Calculated properties

compound & symmetry & case & functional & result \\
\hline
orthorhombic LaCoInGaBi & Pmm2 & 2/2 SL & r2SCAN meta-GGA & density 8.121 g/cc; mean NN distance 2.630 Å; lattice parameter a 4.869 Å; unit-cell parameter b 5.122 Å; cell parameter along the c axis 9.696 Å; average nearest-neighbor distance around In (CN = 2) 2.489 Å \\
tetragonal HfMn2AsP & P4/mmm & 1/1 SL & r2SCAN meta-GGA & density 9.514 g/cc; mean NN distance 2.363 Å; lattice parameter a 3.890 Å; cell parameter along the c axis 9.097 Å; average nearest-neighbor distance around P (CN = 5) 2.212 Å; average nearest-neighbor distance around As (CN = 5) 2.304 Å \\
TiMnV4Mo2 & Pmmm & 1 + 1 superlattice & r2SCAN meta-GGA & density 7.473 g/cc; mean NN distance 2.538 Å; lattice parameter a 3.012 Å; unit-cell parameter b 4.373 Å; cell parameter along the c axis 8.411 Å; average nearest-neighbor distance around Ti (CN = 14) 2.842 Å \\
Ti2Ru3Bi2 & R3m & - & r2SCAN meta-GGA & density 10.86 g/cc; mean NN distance 2.696 Å; lattice parameter a 4.470 Å; cell parameter along the c axis 21.66 Å; average nearest-neighbor distance around Bi (CN = 11) 2.922 Å \\
orthorhombic YSeS & Pmmn & 2/2 SL & r2SCAN meta-GGA & density 4.554 g/cc; mean NN distance 2.541 Å; lattice parameter a 5.559 Å; unit-cell parameter b 13.06 Å; cell parameter along the c axis 8.034 Å; average Se nearest-neighbor distance 2.576 Å \\
orthorhombic Zr6Ga2CN & Amm2 & 2/2 SL & r2SCAN meta-GGA & density 6.766 g/cc; mean NN distance 2.399 Å; lattice parameter a 17.89 Å; unit-cell parameter b 3.410 Å; cell parameter along the c axis 11.47 Å; average nearest-neighbor distance around N (CN = 6) 2.283 Å \\
monoclinic YScTi4Co2 & Pm & 1/1 SL & r2SCAN meta-GGA & density 5.159 g/cc; mean NN distance 2.477 Å; lattice parameter a 5.974 Å; unit-cell parameter b 3.134 Å; cell parameter along the c axis 7.755 Å; β (conventional cell) 100.7 ° \\
orthorhombic ZrTiTa2Co2 & Cmmm & 1/1 SL & r2SCAN meta-GGA & density 10.89 g/cc; mean NN distance 2.570 Å; lattice parameter a 5.100 Å; unit-cell parameter b 8.606 Å; cell parameter along the c axis 8.598 Å; average nearest-neighbor distance around Zr (CN = 15) 3.036 Å \\